First-principles data

Compound, Case, Theory, Shortest bond from adsorbate Cu to surface Al [Å], Shortest bond from adsorbate Cu to surface Cu [Å], Shortest bond from adsorbate O to surface Al [Å], Shortest bond from adsorbate N to surface Al [Å], Shortest bond from adsorbate C to surface Cu [Å], Shortest bond from adsorbate C to surface Al [Å]
Cu(CH3N(CH3)CH2C(CH3)O)(dmap) adsorbed on Al/Cu-terminated η2-CuAl(001) (axes b < c < a), dmap: 1-dimethylamino-2-propoxide, rev-vdW-DF2, 2.42, 2.59, 1.79, 2.20, 2.17, 2.52